Computed values

According to MS1, Br5 Hf1 I1 Rb2 in I4mm has a formation energy from the elements of -1.72 eV per atom.